1. aluminum nitride (AlN), Ga_{Al}–C_{N}, charge -1, atom: C with 3 Al at 1.89 Å and 1 Ga at 1.92 Å, part of the defect: PBEsol ΔSCF on r²SCAN geometries (remark: such values missed their lab check) C 1s binding energy minus that of carbon substituting for nitrogen in charge state -1 0.29 eV
2. pristine (001) facet of m-HfO2, C atom (bonded to 3 H and Al; one of 2 alike) of intact adsorbed AlMe2(OiPr), surface concentration Γ = 0.95 nm⁻²: PBEsol ΔSCF on r²SCAN+rVV10 geometries (remark: not checked against measurements; the surface is metastable, as it has a lower form; at best metastable, as a reacted form is lower; a bond of the surface opens) C 1s core-level shift with respect to C bound to 3 H and Al in gaseous dimethylaluminum isopropoxide -1.07 eV
3. pristine (-111) facet of m-ZrO2, C atom (bonded to 2 H, C and Al, and to Zr of the surface) of intact adsorbed AlEt3, surface concentration Γ = 0.75 nm⁻²: HSE06 ΔSCF on r²SCAN+rVV10 geometries (remark: not checked against measurements) binding-energy shift ΔEB of the C 1s level relative to C with 2 H, C and Al as neighbors in gaseous Et3Al -0.75 eV
4. 1 ML H(fcc)/Ru(0001), C atom (in a molecule with no bond to the surface; bonded to 3 H and Si; one of 3 alike) of intact adsorbed SiMe3(NMe2), surface concentration Γ = 0.99 nm⁻²: PBEsol ΔSCF on r²SCAN+rVV10 geometries (remark: not checked against measurements; the hole is probably overscreened in this small cell) core-level C 1s binding-energy shift (relative to C bonded to 3 H and Si in gaseous SiMe3(NMe2), after adding the adsorbate-free surface's work function) -0.91 eV
5. α-Al2O3 (0001) (hydroxylated, bridging OH: 15.3 nm⁻²), C atom (in a molecule with no bond to the surface; bonded to 3 H and C) of intact adsorbed SiMe3(OEt), surface concentration Γ = 0.73 nm⁻²: HSE06 ΔSCF on r²SCAN+rVV10 geometries (remark: not checked against measurements) core-level C 1s binding-energy shift (relative to C bonded to 3 H and C in gaseous SiMe3(OEt)) -0.81 eV
6. bare α-quartz SiO2(0001), closed by siloxane bridges, C atom (bonded to 3 H and C; one of 2 alike) of intact adsorbed AlMe2(OiPr), surface concentration Γ = 0.70 nm⁻²: PBEsol ΔSCF on r²SCAN+rVV10 geometries (remark: not checked against measurements) shift in carbon 1s binding energy from that of carbon bonded to 3 H and one C in gaseous dimethylaluminium isopropoxide 0.21 eV
7. bare θ-TaN(0001), ending in Ta, C atom (in C2H3O; bonded to O and C, and to 3 Ta of the surface) of reacted acetic acid (split into C2H3O (on Ta), O (on Ta) and H (on Ta)), surface concentration Γ = 1.12 nm⁻²: PBEsol ΔSCF on r²SCAN+rVV10 geometries (remark: not checked against measurements; the surface is metastable, as it has a lower form; other products may be lower) C 1s CLS (reference: C bonded to 2 O and C in AcOH gas, adsorbate-free surface WF added) -4.84 eV
8. β-Si3N4(0001) with 6.0 F and 6.0 NH per nm², C atom (in C2H6N; bonded to 3 H and N; one of 2 alike) of reacted Zr(NMe2)4 (split into C6H18FN3Zr (with F from the slab, with no bond to the surface) and C2H6N (on Si)), coverage 0.67 per nm²: PBEsol ΔSCF on r²SCAN+rVV10 geometries (remark: not checked against measurements; other products may be lower) core-electron binding-energy shift, C 1s, relative to C bonded to 3 H and N in Zr(NMe2)4 gas, averaged over 8 such sites -0.12 eV